Simulation summary

formula; system; functional; shortest Be–C distance around Be (×3) [Å]; Be–C stretching force constant for the 3 nearest C neighbors [eV/Å²]; Be–C distance (4th nearest C atom) [Å]; Be–C stretching force constant for the 4th nearest C atom [eV/Å²]
4H-SiC; Be_Si, 4H, Si(h) site, q = -2; DFT (r2SCAN); 1.90; 2.6; 1.91; 2.2